## AlAs (No. 216), isobaric, 8 GPa hydrostatic pressure
RPBE results
a-axis length: 5.577 angstrom
experimental value: AlAs (zincblende, F-43m) at ambient pressure: a = 5.661 Å (298 K)

## CaTiO₃-based perovskite alloy with 4 Sr on the Ca sublattice and 4 Zr on the Ti sublattice per 8 formula units, SQS, no configurational averaging, zero stress, space group: P1, pseudocubic axes: a ≤ b ≤ c
LDA results
remark: not checked against measurements
cell length a: 3.896 angstrom
cell length b: 3.920 angstrom
c lattice parameter: 3.956 angstrom
V/Z: 60.42 Å3

## (Mg, Hf) co-doped layered hexagonal AlN with 16.7% Mg and 16.7% Hf on the cation sites, layers held flat, +2% biaxial strain relative to the wurtzite phase's (0001) plane, one Al₃₂Mg₈Hf₈N₄₈ SQS cell
LDA results
remark: not checked against measurements
a-axis lattice parameter: 3.283 angstrom
c-axis lattice constant: 4.364 angstrom

## Zn/O co-substituted B1-Al₀.₆₇Sc₀.₃₃N (Zn on 2.08% of cation sites, O on 2.08% of anion sites), no applied stress, one SQS realization with cell contents Al₃₁Sc₁₆ZnN₄₇O
r2SCAN+rVV10 results
remark: not checked against measurements
a-axis lattice parameter: 4.218 angstrom